Relaxed structures from a DFT study of Ce on Al's site in YAl3N4 (Cm)

They can include metastable forms and reference structures, such as a clean host or a free molecule. Learned potentials proposed many of the starting structures, and made any amorphous part.

A periodic cell (Al26CeN36Y9, charge +1), relaxed in r2SCAN with forces of up to 0.18 eV/Å left:
72
Lattice="0 -9.8123 0 9.1326 0 5.0285 -8.6343 -4.9061 5.0669" pbc="T T T"
Y 0.045 -9.815 0.047
Y 0.003 -6.561 0.012
Y 0.006 -3.245 0.016
N 0.159 -4.906 1.323
N 0.152 -8.182 1.423
N 0.154 -1.626 1.433
Al 1.929 -8.114 2.034
Al 1.874 -4.907 2.045
Al 1.932 -1.699 2.036
Al -1.455 -8.134 2.37
Al -1.323 -4.907 2.443
Al -1.457 -1.673 2.373
N -1.507 -9.809 3.303
N 4.751 -8.179 3.368
N -1.214 -6.556 3.423
N 4.722 -4.906 3.433
N -1.213 -3.256 3.42
N 4.752 -1.629 3.365
N -4.739 -9.81 3.902
N 1.476 -7.968 3.905
N 1.281 -4.909 3.907
N 1.485 -1.853 3.909
N 7.199 -6.553 3.979
N -4.609 -6.537 3.972
N -4.608 -3.274 3.974
N 7.202 -3.258 3.98
Al 6.34 -8.189 4.419
Al 0.413 -6.479 4.444
Al 0.415 -3.338 4.443
Al 6.34 -1.624 4.417
Al -5.535 -11.473 4.46
Ce 0.425 -9.818 4.468
Al -5.537 -8.15 4.462
Al -5.508 -4.907 4.467
Al 6.327 -4.905 4.48
Y -2.888 -9.811 5.046
Y 3.185 -4.904 5.013
Y -2.679 -13.076 5.065
Y 3.369 -8.121 5.069
Y -2.681 -6.548 5.066
Y 3.378 -1.69 5.072
N 3.274 -9.809 6.346
N -2.527 -11.415 6.385
N -2.527 -8.209 6.385
N 5.942 -8.156 6.43
N 3.355 -6.493 6.404
N -2.533 -4.905 6.391
N 3.354 -3.32 6.408
N 5.942 -1.655 6.43
N -5.77 -11.422 6.474
N -5.769 -8.203 6.474
N 0.107 -6.547 6.493
N -5.811 -4.905 6.512
N 6.046 -4.905 6.51
N 0.106 -3.264 6.49
N 0.101 -9.813 6.784
Al 5.028 -9.81 7.108
Al 5.051 -6.498 7.135
Al -0.84 -4.905 7.141
Al 5.05 -3.313 7.137
Al -0.869 -11.452 7.208
Al -0.868 -8.171 7.207
Al -4.011 -11.438 7.498
Al -4.01 -8.184 7.499
Al 1.867 -6.531 7.492
Al -4.032 -4.904 7.474
Al 1.865 -3.281 7.493
Al 1.906 -9.812 7.587
N 1.993 -11.487 8.502
N 1.992 -8.137 8.503
N 1.993 -4.907 8.494
N -1.38 -4.906 9.019

A periodic cell (Al26CeN36Y9, charge -1, atomic moments summing to 1.5 μB), relaxed in r2SCAN with forces of up to 0.11 eV/Å left:
72
Lattice="0 -9.8123 0 9.1326 0 5.0285 -8.6343 -4.9061 5.0669" pbc="T T T"
Y 0.032 -9.812 0.071
N 0.146 -4.907 1.286
N 0.162 -8.149 1.396
N 0.164 -1.662 1.398
Al 1.845 -4.905 2.042
Al 1.922 -8.088 2.062
Al 1.923 -1.722 2.064
Al -1.473 -8.121 2.315
Al -1.473 -1.693 2.315
Al -1.337 -4.908 2.414
N -1.66 -9.813 3.069
N 4.728 -8.188 3.375
N -1.236 -6.546 3.377
N -1.236 -3.27 3.374
N 4.73 -1.624 3.373
N 4.681 -4.906 3.463
N 1.534 -7.884 3.896
N 1.216 -4.905 3.888
N 1.538 -1.928 3.899
N -4.638 -9.811 3.982
N 7.182 -6.551 3.98
N -4.583 -6.529 3.98
N -4.582 -3.279 3.981
N 7.183 -3.259 3.981
Ce 0.39 -9.814 4.421
Al 6.317 -8.175 4.417
Al 0.4 -6.506 4.411
Al 0.401 -3.305 4.41
Al 6.318 -1.635 4.416
Al -5.48 -11.455 4.489
Al -5.48 -8.167 4.489
Al -5.492 -4.905 4.492
Al 6.3 -4.905 4.483
Y -2.703 -9.812 5.04
Y 3.112 -4.905 5
Y -2.645 -13.054 5.068
Y 3.365 -8.154 5.101
Y -2.646 -6.568 5.068
Y 3.37 -1.66 5.1
N -2.577 -11.422 6.436
N 3.38 -9.813 6.445
N -2.576 -8.202 6.435
N 5.926 -8.104 6.387
N 3.342 -6.48 6.411
N -2.54 -4.905 6.387
N 3.343 -3.333 6.413
N 5.927 -1.707 6.386
N -5.784 -11.413 6.477
N -5.783 -8.21 6.477
N 0.099 -6.54 6.526
N -5.82 -4.905 6.508
N 6.033 -4.907 6.496
N 0.098 -3.27 6.526
N 0.127 -9.811 6.89
Al 5.045 -6.489 7.126
Al 5.045 -3.322 7.127
Al -0.88 -11.426 7.194
Al 5.163 -9.812 7.174
Al -0.879 -8.197 7.194
Al -0.846 -4.905 7.156
Al -4.059 -11.433 7.513
Al -4.058 -8.191 7.511
Al 1.873 -6.528 7.514
Al -4.05 -4.906 7.472
Al 1.872 -3.284 7.513
Al 1.931 -9.812 7.595
N 2.057 -11.488 8.517
N 2.058 -8.136 8.518
N 1.999 -4.906 8.528
N -1.397 -4.904 9.03
Y 0.509 -11.464 10.057
Y 0.51 -8.161 10.059

A periodic cell (Al26CeN36Y9, charge -3), relaxed in r2SCAN with forces of up to 0.19 eV/Å left:
72
Lattice="0 -9.8123 0 9.1326 0 5.0285 -8.6343 -4.9061 5.0669" pbc="T T T"
Y 0.02 -9.813 0.082
N 0.132 -4.901 1.219
N 0.179 -8.142 1.393
N 0.18 -1.669 1.4
Al 1.801 -4.906 2.037
Al 1.934 -8.089 2.067
Al 1.936 -1.724 2.071
Al -1.49 -8.098 2.276
Al -1.396 -4.906 2.309
Al -1.49 -1.718 2.279
N -1.748 -9.812 2.891
N -1.307 -6.5 3.257
N -1.309 -3.317 3.265
N 4.708 -8.186 3.381
N 4.711 -1.628 3.381
N 4.603 -4.907 3.508
N 1.521 -7.88 3.888
N 1.113 -4.909 3.87
N 1.526 -1.941 3.895
N -4.531 -9.813 4.04
N 7.203 -9.809 4.004
N -4.535 -6.537 3.995
N 7.172 -6.529 3.961
N -4.537 -3.274 3.995
N 7.173 -3.281 3.961
Al 0.308 -6.564 4.333
Al 0.313 -3.258 4.338
Ce 0.445 -9.817 4.438
Al 6.302 -8.149 4.411
Al 6.305 -1.661 4.41
Al -5.415 -11.434 4.517
Al -5.411 -8.189 4.518
Al -5.439 -4.905 4.522
Al 6.259 -4.903 4.469
Y -2.504 -9.805 5.033
Y 3.003 -4.903 5.021
Y -2.577 -13.019 5.078
Y 3.373 -11.441 5.124
Y 3.367 -8.183 5.126
Y -2.572 -6.606 5.078
N 5.909 -8.06 6.347
N 5.912 -1.75 6.346
N 3.321 -6.476 6.427
N -2.527 -4.905 6.389
N 5.98 -4.905 6.448
N 3.317 -3.333 6.428
N -5.802 -11.408 6.49
N -2.63 -11.403 6.48
N 3.465 -9.813 6.51
N -5.801 -8.216 6.491
N -2.629 -8.22 6.483
N -5.798 -4.906 6.505
N 0.112 -6.511 6.671
N 0.106 -3.295 6.654
N 0.183 -9.81 6.88
Al -0.878 -11.427 7.136
Al -0.874 -8.19 7.134
Al 5.038 -6.482 7.12
Al 5.035 -3.327 7.119
Al 5.29 -9.811 7.214
Al -0.851 -4.905 7.214
Al -4.102 -11.418 7.527
Al -4.1 -8.208 7.527
Al -4.046 -4.908 7.481
Al 1.984 -9.813 7.613
Al 1.885 -6.523 7.569
Al 1.881 -3.288 7.566
N 2.118 -11.476 8.547
N 2.124 -8.15 8.547
N 2.048 -4.904 8.593
Y 0.509 -11.474 10.017
Y 0.514 -8.142 10.013

A periodic cell (Al26CeN36Y9, charge -3, atomic moments summing to 1.5 μB), relaxed in r2SCAN with forces of up to 0.20 eV/Å left:
72
Lattice="0 -9.8123 0 9.1326 0 5.0285 -8.6343 -4.9061 5.0669" pbc="T T T"
Y 0.022 -9.806 0.097
N 0.128 -4.874 1.238
N 0.176 -8.155 1.443
N 0.162 -1.667 1.412
Al 1.804 -4.902 2.047
Al 1.952 -8.089 2.083
Al 1.924 -1.743 2.079
Al -1.511 -8.09 2.291
Al -1.387 -4.872 2.344
Al -1.511 -1.727 2.271
N -1.823 -9.823 2.871
N -1.313 -6.48 3.257
N -1.28 -3.277 3.341
N 4.728 -8.179 3.37
N 4.709 -1.626 3.392
N 4.628 -4.918 3.497
N 1.569 -7.844 3.896
N 1.122 -4.939 3.878
N 1.536 -2.006 3.888
N 7.216 -9.803 3.997
N -4.547 -6.536 3.994
N 7.203 -6.527 3.966
N -4.564 -3.275 3.985
N -4.543 -9.813 4.065
Ce 0.432 -9.788 4.301
Al 6.315 -8.144 4.409
Al 0.307 -6.585 4.365
Al 0.356 -3.309 4.389
Al 6.306 -1.664 4.407
Al -5.437 -11.43 4.51
Al -5.427 -8.191 4.516
Al -5.458 -4.91 4.518
Al 6.276 -4.896 4.47
Y -2.526 -9.786 5.033
Y 3.019 -4.919 5.005
Y -2.625 -13.041 5.084
Y 3.347 -11.414 5.12
Y 3.389 -8.21 5.135
Y -2.577 -6.616 5.069
N 5.914 -8.044 6.337
N 5.915 -1.775 6.338
N 3.323 -6.479 6.427
N -2.531 -4.92 6.391
N 3.302 -3.333 6.41
N -5.797 -11.41 6.482
N -2.581 -11.404 6.458
N -5.801 -8.218 6.491
N -2.638 -8.217 6.487
N -5.795 -4.913 6.508
N 5.989 -4.887 6.459
N 3.5 -9.819 6.555
N 0.098 -3.284 6.575
N 0.116 -6.502 6.662
N 0.18 -9.814 6.843
Al -0.864 -8.191 7.103
Al 5.038 -6.476 7.12
Al 5.012 -3.325 7.104
Al -0.853 -11.415 7.165
Al 5.301 -9.818 7.229
Al -0.849 -4.906 7.201
Al -4.071 -11.417 7.514
Al -4.103 -8.204 7.536
Al -4.047 -4.914 7.487
Al 1.875 -3.285 7.548
Al 1.974 -9.814 7.596
Al 1.882 -6.519 7.561
N 2.083 -11.481 8.547
N 2.111 -8.149 8.539
N 2.027 -4.895 8.587
N -1.455 -8.185 9.013
Y 0.51 -8.132 10.007
Y 0.52 -11.473 10.071

A periodic cell (Al26CeN36Y9, charge -2, atomic moments summing to 0.7 μB), relaxed in r2SCAN with forces of up to 0.33 eV/Å left:
72
Lattice="0 -9.8123 0 9.1326 0 5.0285 -8.6343 -4.9061 5.0669" pbc="T T T"
Y 0.036 -9.808 0.078
N 0.135 -4.902 1.276
N 0.169 -8.134 1.391
N 0.171 -1.67 1.394
Al 1.831 -4.902 2.045
Al 1.924 -8.078 2.071
Al 1.926 -1.722 2.073
Al -1.474 -8.1 2.294
Al -1.475 -1.708 2.294
Al -1.364 -4.906 2.39
N -1.693 -9.81 2.974
N 4.734 -8.17 3.371
N -1.262 -6.53 3.362
N -1.263 -3.282 3.358
N 4.736 -1.635 3.369
N 4.672 -4.902 3.466
N 1.508 -7.836 3.886
N 1.185 -4.901 3.885
N 1.513 -1.968 3.889
N -4.578 -9.805 4.028
N -4.58 -6.525 3.97
N -4.579 -3.272 3.969
Ce 0.476 -9.814 4.379
Al 6.324 -8.154 4.408
Al 0.372 -6.498 4.403
Al 0.372 -3.304 4.402
Al 6.324 -1.646 4.407
Al -5.455 -11.436 4.496
Al -5.455 -8.174 4.498
Al -5.489 -4.899 4.485
Al 6.297 -4.9 4.471
Y -2.604 -9.806 5.023
Y 3.088 -4.9 4.998
Y -2.646 -13.042 5.07
Y 3.356 -11.402 5.082
Y 3.351 -8.212 5.084
Y -2.646 -6.571 5.072
N -2.578 -11.409 6.437
N -2.574 -8.206 6.437
N 5.942 -8.069 6.359
N 3.325 -6.49 6.393
N -2.549 -4.9 6.394
N 3.324 -3.311 6.393
N 5.942 -1.731 6.359
N -5.785 -11.407 6.479
N 3.481 -9.808 6.52
N -5.785 -8.207 6.481
N 0.098 -6.527 6.544
N -5.819 -4.9 6.484
N 6.011 -4.902 6.472
N 0.095 -3.272 6.542
N 0.169 -9.806 6.842
Al 5.029 -6.491 7.104
Al 5.029 -3.311 7.103
Al -0.863 -11.415 7.161
Al 5.254 -9.806 7.201
Al -0.861 -8.196 7.164
Al -0.851 -4.9 7.167
Al -4.061 -11.419 7.509
Al -4.059 -8.198 7.508
Al 1.881 -6.526 7.515
Al -4.074 -4.902 7.488
Al 1.879 -3.277 7.512
Al 1.975 -9.808 7.583
N 2.08 -11.478 8.521
N 2.081 -8.138 8.523
N 2 -4.9 8.531
N -1.438 -11.439 9.022
N -1.438 -8.172 9.023
N -1.396 -4.899 9.038
Y 0.519 -11.457 10.042
Y 0.521 -8.158 10.043

A periodic cell (Al26CeN36Y9, charge -2, atomic moments summing to 2 μB), relaxed in r2SCAN with forces of up to 0.22 eV/Å left:
72
Lattice="0 -9.8123 0 9.1326 0 5.0285 -8.6343 -4.9061 5.0669" pbc="T T T"
Y 0.016 -9.813 0.101
N 0.132 -4.904 1.267
N 0.162 -8.154 1.428
N 0.165 -1.655 1.435
Al 1.823 -4.905 2.048
Al 1.935 -8.074 2.074
Al 1.938 -1.737 2.078
Al -1.507 -8.092 2.291
Al -1.508 -1.72 2.291
Al -1.359 -4.905 2.395
N -1.818 -9.812 2.919
N 4.717 -8.185 3.378
N -1.261 -6.529 3.353
N -1.26 -3.283 3.355
N 4.718 -1.628 3.377
N 4.666 -4.906 3.48
N 1.557 -7.831 3.895
N 1.174 -4.907 3.885
N 1.564 -1.987 3.901
N -4.583 -9.811 4.047
N -4.58 -6.53 3.982
N 7.201 -6.541 3.966
N -4.579 -3.28 3.982
N 7.202 -3.269 3.966
Ce 0.432 -9.818 4.275
Al 6.308 -8.156 4.41
Al 0.375 -6.519 4.41
Al 0.377 -3.297 4.412
Al 6.31 -1.655 4.408
Al -5.457 -11.438 4.496
Al -5.458 -8.184 4.497
Al -5.488 -4.905 4.505
Al 6.3 -4.905 4.475
Y -2.596 -9.809 5.05
Y 3.073 -4.905 4.993
Y -2.639 -13.043 5.075
Y 3.371 -11.437 5.13
Y 3.364 -8.188 5.127
Y -2.638 -6.583 5.074
N 5.923 -8.048 6.351
N 3.322 -6.475 6.413
N -2.541 -4.907 6.388
N 3.322 -3.338 6.415
N 5.924 -1.763 6.351
N -5.794 -11.406 6.481
N -2.59 -11.42 6.462
N 3.479 -9.811 6.535
N -5.793 -8.217 6.481
N -2.59 -8.204 6.464
N -5.814 -4.905 6.513
N 6.017 -4.906 6.482
N 0.096 -3.287 6.549
N 0.098 -6.525 6.552
N 0.159 -9.812 6.843
Al 5.029 -6.48 7.114
Al 5.029 -3.332 7.115
Al -0.86 -11.42 7.161
Al 5.281 -9.81 7.225
Al -0.858 -8.203 7.16
Al -0.853 -4.906 7.172
Al -4.073 -11.425 7.521
Al -4.073 -8.199 7.522
Al 1.869 -6.523 7.526
Al -4.053 -4.907 7.48
Al 1.868 -3.289 7.525
Al 1.954 -9.812 7.584
N 2.068 -11.485 8.526
N 2.068 -8.139 8.527
N 1.994 -4.906 8.559
N -1.409 -4.905 9.043
Y 0.519 -11.474 10.059
Y 0.52 -8.144 10.06

A periodic cell (Al26CeN36Y9, atomic moments summing to 0.9 μB), relaxed in r2SCAN with forces of up to 0.12 eV/Å left:
72
Lattice="0 -9.8123 0 9.1326 0 5.0285 -8.6343 -4.9061 5.0669" pbc="T T T"
Y 0.051 -9.807 0.047
N 0.161 -4.904 1.305
N 0.155 -8.169 1.411
N 0.156 -1.635 1.409
Al 1.873 -4.9 2.036
Al 1.929 -8.095 2.052
Al 1.929 -1.703 2.053
Al -1.466 -8.137 2.344
Al -1.464 -1.666 2.347
Al -1.318 -4.903 2.431
N -1.607 -9.808 3.22
N 4.757 -8.181 3.356
N -1.214 -6.554 3.401
N 4.719 -4.902 3.424
N -1.214 -3.252 3.399
N 4.758 -1.622 3.355
N -4.728 -9.807 3.924
N 1.531 -7.907 3.895
N 1.257 -4.896 3.888
N 1.532 -1.885 3.897
N 7.192 -6.55 3.978
N -4.594 -6.528 3.964
N -4.593 -3.272 3.964
N 7.192 -3.251 3.98
Al 6.339 -8.182 4.413
Al 0.428 -6.486 4.416
Al 0.428 -3.307 4.416
Al 6.337 -1.62 4.414
Al -5.52 -11.47 4.463
Ce 0.404 -9.804 4.466
Al -5.519 -8.144 4.463
Al -5.499 -4.9 4.467
Al 6.321 -4.901 4.476
Y -2.863 -9.806 5.029
Y 3.162 -4.9 4.986
Y 3.38 -8.139 5.069
Y -2.662 -6.546 5.053
Y -2.66 -3.255 5.053
Y 3.382 -1.673 5.07
N -2.525 -11.412 6.384
N 3.322 -9.812 6.388
N -2.526 -8.202 6.383
N 5.937 -8.133 6.402
N 3.356 -6.483 6.396
N -2.529 -4.901 6.382
N 3.355 -3.326 6.397
N 5.938 -1.67 6.404
N -5.765 -11.414 6.461
N -5.765 -8.198 6.462
N 0.109 -6.543 6.496
N -5.812 -4.899 6.496
N 6.049 -4.902 6.499
N 0.108 -3.259 6.496
N 0.112 -9.806 6.866
Al 5.082 -9.808 7.133
Al 5.053 -6.491 7.12
Al -0.832 -4.9 7.135
Al 5.053 -3.312 7.12
Al -0.863 -11.431 7.208
Al -0.864 -8.182 7.21
Al -4.015 -11.438 7.49
Al -4.015 -8.178 7.49
Al 1.874 -6.524 7.489
Al -4.037 -4.902 7.46
Al 1.871 -3.282 7.488
Al 1.915 -9.809 7.592
N 2.017 -11.493 8.502
N 2.018 -8.124 8.504
N 2.001 -4.903 8.496
N -1.376 -4.902 9.015
Y 0.507 -11.467 10.084
Y 0.506 -8.152 10.085

A periodic cell (Al26CeN36Y9, charge +1), relaxed in r2SCAN with forces of up to 0.24 eV/Å left:
72
Lattice="0 -9.8123 0 9.1326 0 5.0285 -8.6343 -4.9061 5.0669" pbc="T T T"
N 0.077 -8.178 1.298
N 0.178 -4.91 1.349
N 0.076 -1.643 1.299
Al 1.763 -8.167 2.048
Al 1.762 -1.649 2.048
Al 1.864 -4.908 2.096
Al -1.313 -4.91 2.426
Al -1.345 -8.183 2.452
Al -1.345 -1.635 2.453
N -1.233 -9.815 3.449
N -1.171 -6.546 3.404
N 4.75 -4.91 3.416
N -1.171 -3.274 3.403
N 4.724 -7.939 3.623
N 4.724 -1.88 3.627
N 1.273 -8.188 3.917
N 1.273 -1.626 3.916
N -4.601 -9.815 3.993
N -4.65 -6.523 3.977
N 1.322 -4.908 3.964
N -4.652 -3.293 3.976
Al 0.389 -9.814 4.448
Al 0.422 -6.54 4.448
Al -5.592 -4.908 4.443
Al 6.357 -4.909 4.449
Al 0.423 -3.278 4.447
Al -5.508 -11.449 4.482
Al -5.508 -8.18 4.482
Al 6.348 -8.087 4.567
Al 6.347 -1.731 4.569
Y -2.679 -6.583 4.946
Y -2.681 -3.228 4.945
Y 3.264 -4.913 5.032
Y 9.06 -0.004 4.999
Y 3.138 -11.495 5.114
Y -8.581 -11.429 5.052
Y -2.684 -9.814 5.102
Y -8.581 -8.203 5.053
Y 3.141 -8.145 5.111
N -2.329 -4.906 6.203
N -2.566 -11.502 6.409
N 3.381 -9.818 6.387
N -2.567 -8.123 6.411
N 3.363 -6.516 6.415
N -6.049 -4.909 6.392
N 3.361 -3.312 6.414
N -5.819 -11.463 6.526
N 0.101 -9.814 6.495
N -5.819 -8.167 6.525
N 6.033 -8.171 6.543
N 0.155 -6.57 6.497
N 6.039 -4.909 6.494
N 0.155 -3.246 6.496
N 6.032 -1.649 6.545
Al -0.843 -11.46 7.142
Al 5.072 -9.816 7.15
Al -0.844 -8.167 7.143
Al 5.062 -6.529 7.131
Al -0.713 -4.908 7.087
Al 5.06 -3.29 7.131
Al -4.053 -11.387 7.509
Al 1.886 -9.816 7.494
Al -4.054 -8.244 7.511
Al 1.88 -6.547 7.499
Al 1.88 -3.272 7.499
Ce -3.965 -4.911 7.554
N 2.03 -11.446 8.464
N 2.03 -8.187 8.463
N 1.922 -4.909 8.457
N -1.574 -4.908 8.944
N -1.37 -11.432 9.017
N -1.37 -8.195 9.018

A periodic cell (Al26CeN36Y9, charge -1), relaxed in r2SCAN with forces of up to 0.26 eV/Å left:
72
Lattice="0 -9.8123 0 9.1326 0 5.0285 -8.6343 -4.9061 5.0669" pbc="T T T"
Y 0.035 -9.807 0.028
N 0.044 -8.126 1.325
N 0.044 -1.672 1.326
N 0.157 -4.901 1.377
Al 1.733 -8.151 2.067
Al 1.853 -4.899 2.108
Al 1.734 -1.646 2.064
Al -1.373 -8.156 2.474
Al -1.335 -4.901 2.46
Al -1.372 -1.644 2.476
N -1.218 -9.805 3.437
N 4.757 -4.9 3.398
N -1.212 -3.275 3.449
N -1.213 -6.527 3.452
N 4.767 -7.871 3.617
N 4.768 -1.928 3.613
N 1.247 -8.159 3.937
N -4.669 -6.546 3.938
N -4.665 -3.263 3.942
N 1.245 -1.635 3.932
N -4.608 -9.809 4.003
N 7.174 -9.804 3.955
N 1.309 -4.901 3.979
Al 6.359 -4.898 4.434
Al -5.512 -11.44 4.482
Al 0.392 -9.805 4.452
Al -5.512 -8.178 4.48
Al 6.366 -8.104 4.55
Al 0.397 -6.526 4.491
Al -5.567 -4.901 4.457
Al 0.4 -3.275 4.487
Al 6.365 -1.691 4.547
Y 3.169 -11.424 5.045
Y -2.729 -6.513 5.022
Y 3.275 -4.897 5.021
Y -2.726 -3.281 5.024
Y -8.593 -11.41 5.06
Y -2.676 -9.806 5.068
Y -8.593 -8.201 5.061
Y 3.172 -8.2 5.055
N -6.198 -4.899 6.341
N -2.223 -4.898 6.284
N -2.543 -11.467 6.387
N 3.361 -9.813 6.437
N -2.541 -8.142 6.386
N 3.371 -6.524 6.372
N 3.376 -3.273 6.375
N -5.833 -11.448 6.526
N 0.112 -9.805 6.502
N -5.829 -8.165 6.524
N 6.03 -8.163 6.549
N 0.192 -6.575 6.522
N 6.036 -4.901 6.489
N 0.192 -3.224 6.518
N 6.031 -1.635 6.548
Al -0.832 -11.454 7.135
Al 5.061 -9.808 7.146
Al -0.832 -8.156 7.136
Al 5.052 -6.537 7.12
Al 5.057 -3.264 7.119
Al -0.66 -4.899 7.162
Al -4.031 -11.378 7.501
Al 1.877 -9.81 7.504
Al -4.029 -8.234 7.5
Al 1.915 -6.55 7.489
Ce -4.065 -4.896 7.528
Al 1.916 -3.25 7.486
N 1.95 -4.9 8.427
N 2.023 -11.439 8.484
N 2.023 -8.18 8.481
N -1.354 -11.412 9.01
N -1.354 -8.196 9.01

A periodic cell (Al26CeN36Y9, charge -1, atomic moments summing to 1.5 μB), relaxed in r2SCAN with forces of up to 0.13 eV/Å left:
72
Lattice="0 -9.8123 0 9.1326 0 5.0285 -8.6343 -4.9061 5.0669" pbc="T T T"
Y 0.062 -9.814 0.043
N 0.028 -8.119 1.322
N 0.029 -1.697 1.323
N 0.151 -4.908 1.375
Al 1.72 -8.158 2.055
Al 1.849 -4.907 2.103
Al 1.719 -1.655 2.056
Al -1.384 -8.165 2.471
Al -1.339 -4.91 2.462
Al -1.383 -1.653 2.472
N -1.223 -9.815 3.431
N 4.753 -4.91 3.387
N -1.22 -6.54 3.453
N -1.22 -3.279 3.453
N 4.764 -7.904 3.622
N 4.763 -1.913 3.624
N 1.247 -8.172 3.924
N -4.691 -6.571 3.92
N -4.691 -3.251 3.922
N 1.246 -1.64 3.924
N -4.607 -9.816 3.995
N 1.298 -4.907 3.972
N 7.196 -0.003 3.962
Al 0.385 -9.813 4.446
Al 6.35 -4.908 4.429
Al -5.512 -11.44 4.475
Al -5.513 -8.192 4.474
Al 6.37 -8.122 4.541
Al 0.39 -6.537 4.492
Al -5.549 -4.909 4.464
Al 0.391 -3.28 4.493
Al 6.37 -1.694 4.543
Y 3.169 -11.455 5.05
Y -8.598 -11.412 5.045
Y -8.599 -8.216 5.046
Y 3.172 -8.183 5.048
Y -2.745 -6.503 5.008
Y 3.267 -4.911 5.008
Y -2.745 -3.312 5.008
Y -2.675 -9.812 5.069
N -6.228 -4.907 6.343
N -2.146 -4.906 6.264
N -2.551 -11.49 6.381
N 3.368 -9.818 6.408
N -2.552 -8.136 6.384
N 3.37 -6.535 6.363
N 3.371 -3.289 6.365
N -5.831 -11.462 6.526
N 0.104 -9.815 6.488
N -5.83 -8.166 6.527
N 6.025 -8.176 6.542
N 0.214 -6.596 6.523
N 6.031 -4.91 6.488
N 0.215 -3.222 6.523
N 6.024 -1.643 6.544
Al -0.836 -11.469 7.127
Al 5.061 -9.816 7.143
Al -0.837 -8.16 7.128
Al 5.05 -6.554 7.114
Al 5.051 -3.268 7.112
Al -0.619 -4.909 7.165
Al -4.023 -11.404 7.511
Al 1.877 -9.817 7.484
Al -4.024 -8.227 7.513
Al 1.925 -6.568 7.492
Ce -4.018 -4.908 7.453
Al 1.926 -3.256 7.493
N 1.952 -4.913 8.42
N 2.025 -11.435 8.475
N 2.024 -8.202 8.476
N -1.364 -11.421 9.002
N -1.365 -8.206 9.003

A periodic cell (Al26CeN36Y9, charge -3), relaxed in r2SCAN with forces of up to 0.36 eV/Å left:
72
Lattice="0 -9.8123 0 9.1326 0 5.0285 -8.6343 -4.9061 5.0669" pbc="T T T"
N 2.361 -9.8 1.312
N 0.019 -1.694 1.35
N 0.006 -8.101 1.351
N 0.114 -4.9 1.396
Al 1.704 -8.154 2.088
Al 1.816 -4.901 2.118
Al 1.713 -1.638 2.095
Al -1.407 -8.155 2.499
Al -1.379 -4.903 2.483
Al -1.4 -1.658 2.493
N -1.229 -9.815 3.437
N 4.744 -4.917 3.388
N -1.263 -6.524 3.478
N -1.267 -3.282 3.48
N 4.784 -7.929 3.596
N 4.788 -1.899 3.596
N -4.722 -12.973 3.858
N -4.721 -6.658 3.861
N -4.617 -9.818 4.001
N 7.248 -9.813 4.005
N 1.197 -8.148 3.953
N 1.258 -4.9 3.991
N 1.198 -1.656 3.955
Al 6.339 -4.908 4.431
Al -5.534 -11.418 4.47
Al 0.369 -9.811 4.462
Al -5.53 -8.22 4.468
Al 6.369 -8.149 4.548
Al 0.346 -6.523 4.533
Al -5.402 -4.905 4.529
Al 0.345 -3.282 4.535
Al 6.37 -1.663 4.549
Y 3.16 -11.41 5.002
Y 3.159 -8.218 5.004
Y -2.83 -6.451 5.026
Y 3.245 -4.908 5
Y -2.832 -3.377 5.034
Y -8.484 -14.708 5.133
Y -8.612 -11.408 5.06
Y -2.684 -9.808 5.071
Y -8.613 -8.206 5.064
N 3.369 -6.551 6.326
N -2.084 -4.914 6.325
N 3.37 -3.265 6.325
N -2.557 -11.492 6.38
N 3.332 -9.817 6.434
N -2.558 -8.139 6.393
N -5.86 -11.443 6.545
N 0.082 -9.812 6.498
N -5.853 -8.175 6.541
N 6.023 -8.183 6.541
N 6.014 -4.909 6.48
N 6.024 -1.63 6.542
N 0.241 -6.603 6.559
N 0.239 -3.216 6.559
Al -0.849 -11.481 7.13
Al 5.036 -9.812 7.136
Al -0.848 -8.146 7.136
Al 5.035 -6.578 7.099
Al 5.037 -3.238 7.097
Al -0.573 -4.91 7.219
Ce -4.017 -4.909 7.402
Al -4.024 -11.42 7.508
Al 1.841 -9.819 7.491
Al -4.023 -8.225 7.516
Al 1.971 -6.572 7.516
Al 1.972 -3.256 7.515
N 2.022 -4.916 8.431
N 1.997 -11.425 8.487
N 1.999 -8.217 8.491
N -1.377 -11.424 9.008
N -1.376 -8.202 9.014

A periodic cell (Al26CeN36Y9, charge -3, atomic moments summing to 1.4 μB), relaxed in r2SCAN with forces of up to 0.14 eV/Å left:
72
Lattice="0 -9.8123 0 9.1326 0 5.0285 -8.6343 -4.9061 5.0669" pbc="T T T"
N -0.009 -8.068 1.335
N 0.135 -4.892 1.385
N 0.066 -1.671 1.372
Al 1.691 -8.117 2.064
Al 1.839 -4.893 2.109
Al 1.773 -1.579 2.144
Al -1.418 -8.144 2.48
Al -1.365 -4.902 2.467
Al -1.364 -1.651 2.504
N -1.244 -9.788 3.438
N 4.764 -4.928 3.393
N -1.26 -6.518 3.471
N -1.269 -3.294 3.475
N 4.781 -7.936 3.578
N 4.878 -1.975 3.645
N -4.698 -12.984 3.845
N -4.708 -6.646 3.841
N 1.21 -8.148 3.939
N 1.122 -11.459 3.995
N -4.612 -9.824 3.967
N 1.274 -4.895 3.985
N 7.273 -0.009 4.013
Al -5.521 -11.427 4.45
Al -5.51 -8.217 4.439
Al 6.363 -4.908 4.431
Al 0.349 -9.799 4.472
Al 6.379 -8.16 4.514
Al 0.354 -6.52 4.521
Al -5.417 -4.891 4.504
Al 0.334 -3.284 4.54
Al 6.437 -1.689 4.559
Y 3.161 -1.611 4.914
Y 3.174 -8.222 4.995
Y -2.822 -6.472 5.035
Y 3.258 -4.897 4.997
Y -2.818 -3.395 5.046
Y -8.471 -14.694 5.142
Y -2.699 -9.825 5.067
Y -8.543 -8.177 5.081
N -6.306 -14.627 6.309
N 3.373 -6.551 6.304
N -2.114 -4.94 6.339
N 3.371 -3.244 6.307
N -2.558 -11.506 6.369
N 3.353 -9.85 6.385
N -2.536 -8.159 6.385
N -5.844 -11.438 6.537
N 0.09 -9.817 6.499
N -5.822 -8.186 6.511
N 6.016 -8.187 6.511
N 0.245 -6.607 6.545
N 6.02 -4.91 6.467
N 6.064 -1.632 6.541
N 0.226 -3.234 6.562
Al -0.848 -11.489 7.118
Al 5.052 -9.832 7.114
Al -0.826 -8.16 7.138
Al 5.042 -6.577 7.079
Al 5.048 -3.225 7.077
Al -0.594 -4.922 7.22
Ce -4.118 -4.994 7.423
Al -4.013 -11.418 7.509
Al 1.867 -9.832 7.465
Al -3.999 -8.242 7.516
Al 1.973 -6.57 7.492
Al 1.967 -3.257 7.491
N 2.021 -4.918 8.411
N 2.008 -11.43 8.477
N 2.023 -8.223 8.457
N -1.376 -11.434 8.992
N -1.3 -8.233 9.022
Y 0.514 -11.387 10.066
